{"formula": "IrNi3Ge2Si2", "sg": "Pm", "case": "+3% biaxial strain in the (001) plane", "xc": "PBE", "density of states within about 0.2 eV of the Fermi level [states/eV per atom]": 0.336, "energy relative to the unstrained cell [meV/atom]": 17.60, "mean in-plane stress, positive in tension [GPa]": 6.356}
{"formula": "Li2InSn", "sg": "P63/mmc", "case": "at 2 GPa", "xc": "LDA", "density of states within about 0.2 eV of the Fermi level [states/eV per atom]": 0.516}
{"formula": "PtSn4", "sg": "Ccce, orthorhombic", "xc": "rSCAN", "density of states within about 0.2 eV of the Fermi level [states/eV per atom]": 0.311}
{"formula": "PtCoNiSi6", "sg": "P3m1, trigonal", "case": "at 4.5 GPa", "xc": "optB86b-vdW", "density of states within about 0.2 eV of the Fermi level [states/eV per atom]": 0.187}